TaCuLi2Se4 in P-42m, temperature: 600, doping: 20 by a constant relaxation time in r2SCAN with spin-orbit coupling -> Seebeck coefficient with 10²⁰ electrons per cm³ at 600 K from the bands alone -254 μV/K, Seebeck coefficient with 10²⁰ holes per cm³ at 600 K from the bands alone 330 μV/K